Task: estimate the r2SCAN result for an O atom (bonded to 2 Ga and 2 Zn; 3.61 Å from the defect) at interstitial H (charge -1; as a hydroxyl; nearest metals Zn at 2.3 Å, Ga at 2.4 Å, Ga at 2.5 Å, Zn at 2.6 Å and Ga at 3.3 Å) in amorphous GaZnO_x (Ga/Zn = 2/1) (remark: not checked against measurements; a learned potential made the glass; it may ionize in a larger cell; metals trap two of the electrons; without the cell's charged background, about 0.2 eV higher per unit of positive charge; with the core hole its sign may differ).
Answer: initial-state ΔBE(O 1s) vs. the O mean in the defect-free film 0.57 eV and O 1s binding energy shift without final-state effects, relative to the same atom in the absence of the defect 0.07 eV

Task: estimate the r2SCAN result for an O atom (bonded to 1 In and 2 Zn; 2.89 Å from the defect) at interstitial H (charge +1; as a hydroxyl; nearest metals In at 2.5 Å, In at 2.6 Å, In at 2.7 Å, Ga at 2.7 Å and Zn at 3.0 Å) in amorphous multicomponent oxide with In, Ga and Zn cations in a mole ratio of 5:1:6 (remark: not checked against measurements; a learned potential made the glass; without the cell's charged background, about 0.2 eV higher per unit of positive charge; with the core hole its sign may differ).
Answer: initial-state ΔBE(O 1s) vs. the O mean in the defect-free film -0.52 eV and O 1s binding energy shift without final-state effects, relative to the same atom in the absence of the defect 0.02 eV

Q: What does r2SCAN give for an O atom (neighbours Zn at 1.91 Å (which has 4 O), Zn at 1.95 Å (4 O), Zn at 1.99 Å (4 O), Zn at 2.05 Å (4 O)) in amorphous Ga-Zn oxide (Ga:Zn = 1:5) (defect-free, quenched sample 7) (remark: not checked against measurements; a learned potential made the glass)?
A: The initial-state ΔBE(O 1s) vs. the O mean in the defect-free film is 0.03 eV.

Task: estimate the r2SCAN result for an O atom (bonded to 2 Ga; 2.50 Å from the defect) at an O vacancy (charge +2; the missing O was bonded to 3 Ga; nearest metals Ga at 2.0 Å, Ga at 2.1 Å, Ga at 2.7 Å, Ga at 2.7 Å and Zn at 3.2 Å) in amorphous Ga-Zn oxide (Ga:Zn = 5:1) (remark: not checked against measurements; a learned potential made the glass; without the cell's charged background, about 0.2 eV higher per unit of positive charge; with the core hole its sign may differ).
Answer: initial-state ΔBE(O 1s) vs. the O mean in the defect-free film -0.75 eV and O 1s binding energy shift without final-state effects, relative to the same atom in the absence of the defect 0.22 eV

Task: estimate the r2SCAN result for an O atom (bonded to 1 In and 2 Ga; 3.76 Å from the defect) at an O vacancy with one H 2.7 Å away (charge -1; as H on metal; the missing O was bonded to 1 In and 2 Zn; the metals nearest to the vacant site are Zn at 1.2 Å, Zn at 1.8 Å, In at 2.3 Å, Ga at 2.9 Å and Ga at 2.9 Å) in glassy InGaZnO4 (remark: not checked against measurements; a learned potential made the glass; metals trap two of the electrons, and in HSE06 such forms are almost never as stable as charge +1; without the cell's charged background, about 0.2 eV higher per unit of positive charge; with the core hole its sign may differ).
Answer: initial-state ΔBE(O 1s) vs. the O mean in the defect-free film -0.14 eV and O 1s binding energy shift without final-state effects, relative to the same atom in the absence of the defect -0.01 eV

Q: What does r2SCAN give for an O atom (of a hydroxyl; neighbours In at 2.17 Å (which has 5 O), Zn at 2.18 Å (5 O), In at 2.36 Å (5 O); H at 0.985 Å; 0.98 Å from the defect) at interstitial H (charge -1; as a hydroxyl; nearest metals Zn at 2.5 Å, Zn at 2.5 Å, In at 2.6 Å, In at 2.9 Å and In at 3.1 Å) in amorphous InZnO_x (In/Zn = 1/1) (remark: not checked against measurements; a learned potential made the glass; it may ionize in a larger cell; metals trap two of the electrons, and in HSE06 such forms are almost never as stable as charge +1; includes a lasting rearrangement of the glass; without the cell's charged background, about 0.2 eV higher per unit of positive charge; with the core hole its sign may differ)?
A: The initial-state ΔBE(O 1s) vs. the O mean in the defect-free film is 0.91 eV and the O 1s binding energy shift without final-state effects, relative to the same atom in the absence of the defect is 0.78 eV.

Q: What does r2SCAN give for an O atom (of a hydroxyl; neighbours Zn at 1.96 Å (which has 4 O), Zn at 2.06 Å (4 O), In at 2.22 Å (6 O); H at 0.984 Å; 0.98 Å from the defect) at interstitial H (charge +1; as a hydroxyl; nearest metals Zn at 2.4 Å, Zn at 2.4 Å, In at 2.7 Å, In at 2.9 Å and Ga at 3.0 Å) in amorphous multicomponent oxide with In, Ga and Zn cations in a mole ratio of 3:1:1 (remark: not checked against measurements; a learned potential made the glass; without the cell's charged background, about 0.2 eV higher per unit of positive charge; with the core hole its sign may differ)?
A: The initial-state ΔBE(O 1s) vs. the O mean in the defect-free film is 0.80 eV and the O 1s binding energy shift without final-state effects, relative to the same atom in the absence of the defect is 0.82 eV.

Task: estimate the r2SCAN result for an O atom (bonded to 1 In and 3 Zn; 3.28 Å from the defect) at an O vacancy holding one H (charge -1; as H on metal; the missing O was bonded to 1 In and 3 Zn; nearest metals In at 1.6 Å, Zn at 2.0 Å, Zn at 2.0 Å, Zn at 2.2 Å and Zn at 3.1 Å) in amorphous multicomponent oxide with In, Ga and Zn cations in a mole ratio of 2:1:3 (remark: not checked against measurements; a learned potential made the glass; it may ionize in a larger cell; metals trap two of the electrons, and in HSE06 such forms are almost never as stable as charge +1; without the cell's charged background, about 0.2 eV higher per unit of positive charge; with the core hole its sign may differ).
Answer: initial-state ΔBE(O 1s) vs. the O mean in the defect-free film -0.45 eV and O 1s binding energy shift without final-state effects, relative to the same atom in the absence of the defect 0.15 eV

Task: estimate the r2SCAN result for an O atom (neighbours Ga at 1.86 Å (which has 4 O), In at 2.12 Å (5 O), In at 2.14 Å (5 O); 2.19 Å from the defect) at an O vacancy (charge +2; the missing O was bonded to 1 In and 2 Ga; nearest metals Ga at 1.8 Å, Ga at 2.3 Å, In at 2.5 Å, In at 3.1 Å and In at 3.4 Å) in amorphous InGaO_x (In/Ga = 1/1) (remark: not checked against measurements; a learned potential made the glass; without the cell's charged background, about 0.2 eV higher per unit of positive charge; with the core hole its sign may differ).
Answer: initial-state ΔBE(O 1s) vs. the O mean in the defect-free film 0.52 eV and O 1s binding energy shift without final-state effects, relative to the same atom in the absence of the defect 0.77 eV

Task: estimate the r2SCAN result for an O atom (bonded to 1 Ga and 2 Zn; 3.98 Å from the defect) at an O vacancy with one H 2.1 Å away (charge +1; as H on metal; the missing O was bonded to 3 Ga; the metals nearest to the vacant site are Ga at 1.9 Å, Ga at 2.2 Å, Ga at 2.4 Å, Zn at 2.6 Å and Zn at 2.7 Å) in amorphous GaZnO_x (Ga/Zn = 1/2) (remark: not checked against measurements; a learned potential made the glass; without the cell's charged background, about 0.2 eV higher per unit of positive charge; with the core hole its sign may differ).
Answer: initial-state ΔBE(O 1s) vs. the O mean in the defect-free film -0.48 eV and O 1s binding energy shift without final-state effects, relative to the same atom in the absence of the defect -0.21 eV

Task: estimate the r2SCAN result for an O atom (bonded to 1 In and 3 Zn; 3.80 Å from the defect) at an O vacancy (charge 0; the missing O was bonded to 3 In and 1 Zn; nearest metals In at 1.8 Å, In at 2.0 Å, Zn at 2.5 Å, In at 2.7 Å and In at 3.5 Å) in amorphous InZnO_x (In/Zn = 1/3) (remark: not checked against measurements; a learned potential made the glass; it may ionize in a larger cell; with the core hole its sign may differ).
Answer: initial-state ΔBE(O 1s) vs. the O mean in the defect-free film -0.11 eV and O 1s binding energy shift without final-state effects, relative to the same atom in the absence of the defect 0.09 eV

Q: What does r2SCAN give for an O atom (bonded to 3 Ga; 3.59 Å from the defect) at an O vacancy holding one H (charge +1; as H on metal; the missing O was bonded to 3 Ga; nearest metals Ga at 1.8 Å, Ga at 2.1 Å, Ga at 2.4 Å, Ga at 3.2 Å and Ga at 3.5 Å) in glassy Ga2O3 (remark: not checked against measurements; a learned potential made the glass; without the cell's charged background, about 0.2 eV higher per unit of positive charge; with the core hole its sign may differ)?
A: The initial-state ΔBE(O 1s) vs. the O mean in the defect-free film is 0.73 eV and the O 1s binding energy shift without final-state effects, relative to the same atom in the absence of the defect is 0.01 eV.

Q: What does r2SCAN give for an O atom (bonded to 4 In; 3.26 Å from the defect) at interstitial H (charge -1; as H on metal; nearest metals In at 1.8 Å, In at 1.9 Å, In at 2.9 Å, In at 3.0 Å and Ga at 3.7 Å) in amorphous InGaO_x (In/Ga = 2/1) (remark: not checked against measurements; a learned potential made the glass; usually not the lowest form at this charge; without the cell's charged background, about 0.2 eV higher per unit of positive charge; with the core hole its sign may differ)?
A: The initial-state ΔBE(O 1s) vs. the O mean in the defect-free film is -0.03 eV and the O 1s binding energy shift without final-state effects, relative to the same atom in the absence of the defect is -0.15 eV.

Task: estimate the r2SCAN result for an O atom (bonded to 3 In and 1 Ga; 3.46 Å from the defect) at interstitial H (charge -1; as a hydroxyl; nearest metals In at 2.5 Å, In at 2.6 Å, In at 2.8 Å, In at 3.0 Å and In at 3.3 Å) in amorphous In-Ga oxide (In:Ga = 3:1) (remark: not checked against measurements; a learned potential made the glass; it may ionize in a larger cell; metals trap two of the electrons, and in HSE06 such forms are almost never as stable as charge +1; without the cell's charged background, about 0.2 eV higher per unit of positive charge; with the core hole its sign may differ).
Answer: initial-state ΔBE(O 1s) vs. the O mean in the defect-free film 1.19 eV and O 1s binding energy shift without final-state effects, relative to the same atom in the absence of the defect 0.23 eV

Q: What does r2SCAN give for an O atom (bonded to 1 In and 2 Ga; 2.81 Å from the defect) at an O vacancy holding one H (charge -1; as H on metal; the missing O was bonded to 3 Ga; nearest metals Ga at 2.0 Å, Ga at 2.0 Å, Ga at 2.6 Å, In at 3.2 Å and Ga at 3.3 Å) in amorphous InGaO_x (In/Ga = 1/2) (remark: not checked against measurements; a learned potential made the glass; metals trap two of the electrons, and in HSE06 such forms are almost never as stable as charge +1; without the cell's charged background, about 0.2 eV higher per unit of positive charge; with the core hole its sign may differ)?
A: The initial-state ΔBE(O 1s) vs. the O mean in the defect-free film is -0.25 eV and the O 1s binding energy shift without final-state effects, relative to the same atom in the absence of the defect is -0.30 eV.

Task: estimate the r2SCAN result for an O atom (bonded to 4 In; 2.41 Å from the defect) at interstitial H (charge -1; as H on metal; nearest metals In at 1.9 Å, In at 2.0 Å, In at 2.9 Å, Zn at 3.1 Å and Zn at 3.4 Å) in amorphous In-Zn oxide (In:Zn = 5:1) (remark: not checked against measurements; a learned potential made the glass; usually not the lowest form at this charge; without the cell's charged background, about 0.2 eV higher per unit of positive charge; with the core hole its sign may differ).
Answer: initial-state ΔBE(O 1s) vs. the O mean in the defect-free film -0.04 eV and O 1s binding energy shift without final-state effects, relative to the same atom in the absence of the defect -0.26 eV